Computed values

low-cristobalite SiO$_2$(101) (single-silanol coverage: 4.9 nm⁻²), band of the O-H stretch of OH bonded to Si (one mode per cell) at the reacting site before the step Hf-O-H* + ZrCl4 → Hf-O-ZrCl3* + HCl (earlier: HfCl4 binds at O-H and loses Cl as HCl, then H2O replaces the grafted group's Cl with OH, releasing HCl (three times)), lateral cell size 1.6 nm²
functional: r²SCAN+rVV10
average interatomic distance in the bonds that stretch: 0.963 Å
Cartesian harmonic force constant k coupling the two atoms along their bond: 49.3 eV/Å²

Mo(110) covered by half a monolayer of O in 3-fold hollow sites with (2×1) periodicity, band of the symmetric Mo-N stretch of NH2 bonded to two Mo (one mode per cell) at the reacting site after the step NH3 → NH2* + H* (NH3 dissociates at a bond to H), lateral cell size 1.1 nm²
functional: DFT (PBEsol)
remark: the product may have lower forms
average interatomic distance in the bonds that stretch: 2.148 Å

amorphous InGaZnO$_4$ with 6.9 OH/nm², band of the Si-O stretch of OH bonded to Si (mixed with the Si-O stretch of O bonded to Ga and Si; one mode per cell) at the reacting site after the step O-Si(SiCl3)Cl2* + H2O → O-Si(SiCl3)Cl(OH)* + HCl (earlier: Si2Cl6 binds at O-H and loses Cl as HCl; SiCl3 = trichlorosilyl), lateral cell size 1.2 nm²
functional: DFT (PBEsol)
remark: one small patch, and a learned potential made the glass; another conformer than in r2SCAN+rVV10; the product may have lower forms
average interatomic distance in the bonds that stretch: 1.611 Å

(0001)-oriented α-Al$_2$O$_3$ with a hydroxylated surface (15.3 bridging OH sites/nm²), band of the symmetric Mo-F stretch of F bonded to Mo (mixed with the Al-O stretch of OH bonded to two Al; bend of OH bonded to two Al; one mode per cell) at the reacting site before the step O-H* + O-MoF5* → (O)2MoF4* + HF (earlier: MoF6 binds at O-H and loses F as HF), lateral cell size 1.4 nm²
functional: DFT (PBEsol)
average interatomic distance in the bonds that stretch: 1.859 Å

bare Rh(111), band of the symmetric N-C stretch of CH3 bonded to N (one mode per cell) at the reacting site before the step NMe2* + H* → HNMe2 (earlier: HNMe2 dissociates at a bond to H), 1.0 nm² cell
functional: r²SCAN+rVV10
average interatomic distance in the bonds that stretch: 1.466 Å
Cartesian harmonic force constant k coupling the two atoms along their bond: 17.9 eV/Å²

bare Ru(0001), band of the antisymmetric W-F stretch of F bonded to Ru and W (one mode per cell) at the reacting site before the step WF4* → WF3* + F* (earlier: WF6 dissociates at its bond to F, then the fragment gives F to the face), 1.0 nm² cell
functional: DFT (PBEsol)
average interatomic distance in the bonds that stretch: 1.945 Å

OH-terminated Si(111) (one OH per surface Si atom), band of the Si-O stretch of OH bonded to Si (4 modes per cell) at the reacting site after the step O-H* + SiMe3(NMe2) → O-SiMe3* + HNMe2, lateral cell size 1.2 nm²
functional: rev-vdW-DF2
remark: an idealized termination; the product may have lower forms
average interatomic distance in the bonds that stretch: 1.691 Å

hydroxylated monoclinic HfO2(001), with 7.6 bridging OH per nm², band of the O-H stretch of hydrogen-bonded OH bonded to two Hf (the higher in wavenumber of 2 such; one mode per cell) at the reacting site after the step O-H* + (O)2HfCl2* → (O)3HfCl* + HCl (earlier: HfCl4 binds at O-H and loses Cl as HCl, then the grafted group loses Cl as HCl to another O-H; one surface proton had also moved), 1.1 nm² cell
functional: rev-vdW-DF2
remark: the product may have lower forms
average interatomic distance in the bonds that stretch: 0.992 Å

fluorinated hexagonal La2O3(0001), with 15.0 F per nm², band of the antisymmetric La-F stretch of F bonded to three La (mixed with the antisymmetric La-F stretch of F bonded to four La; La-F stretch of F bonded to three La; 4 modes per cell), lateral cell size 1.2 nm²
functional: rev-vdW-DF2
remark: one of several forms of this termination
average interatomic distance in the bonds that stretch: 2.424 Å

pristine Ge(001)(2×1), band of the antisymmetric C-H stretch of CH3 bonded to Si (2 modes per cell) at the reacting site after the step SiH3CH3(g) → SiH2CH3* + H* (at the two atoms of one dimer (bare Ge and bare Ge)), lateral cell size 2.6 nm²
functional: rev-vdW-DF2
remark: the product may have lower forms
average interatomic distance in the bonds that stretch: 1.102 Å

β-Si$_3$N$_4$(0001) with 6.0 OH/nm² and 6.0 NH/nm², band of the Si-O stretch of OH bonded to Si (mixed with the antisymmetric Si-N stretch of NH bonded to two Si; the lower in wavenumber of 2 such; 6 modes per cell), lateral cell size 1.5 nm²
functional: rev-vdW-DF2
average interatomic distance in the bonds that stretch: 1.645 Å

zinc-blende ZnS(110), with one H2S for each top Zn, a third of them split into SH and H, band of the S-H stretch of hydrogen-bonded SH2 bonded to Zn (the lower in wavenumber of 2 such; one mode per cell) at the reacting site before the step S-H* + MoO2Cl2 → S-MoO2Cl* + HCl, 1.2 nm² cell
functional: rev-vdW-DF2
average interatomic distance in the bonds that stretch: 1.396 Å

bare (110)-oriented W, band of the Hf-Cl stretch of Cl bonded to Hf and W (one mode per cell) at the reacting site after the step HfCl4 → HfCl3* + Cl*, lateral cell size 1.1 nm²
functional: rev-vdW-DF2
remark: the product may have lower forms
average interatomic distance in the bonds that stretch: 2.433 Å

bare (111)-oriented Al, band of the antisymmetric Mo-C stretch of C bonded to Mo and O (3 modes per cell) at the reacting site after the step Mo(CO)6 → Mo(CO)5* + CO*, lateral cell size 1.1 nm²
functional: rev-vdW-DF2
remark: the product may have lower forms
average interatomic distance in the bonds that stretch: 2.055 Å